{"formula": "Ca7MgPt24O48", "sg": "Cmmm, No. 65", "xc": "DFT (r2SCAN)", "magnetic moment per atom [Bohr magnetons per atom]": 0.00}
{"formula": "MgC20N2F28", "sg": "P-1, No. 2", "xc": "hybrid DFT (HSE06)", "computed bandgap [eV]": 5.06}